DFT results

DFT-PBEsol predicts that Ti3Pt3Ge2Si (space group No. 20) has a formation enthalpy of -0.9 eV/atom.